Computed values

DFT (r2SCAN) predicts that Pd2CoNb (space group I4/mmm) (remark: the magnetic order is undecided) has a magnetization M of 0.00 μB/atom.

r²SCAN+rVV10 predicts that Rb2SiCl6 (space group Fm-3m) has a calculated band gap of 3.53 eV.

DFT (r2SCAN) predicts that Ir4Mn2P (space group I4/mmm) has a magnetization M of 0.00 μB/atom.

DFT (PBE) gives ZrBeF6 (space group Fm-3m) a magnetization M of 0.00 μB/atom.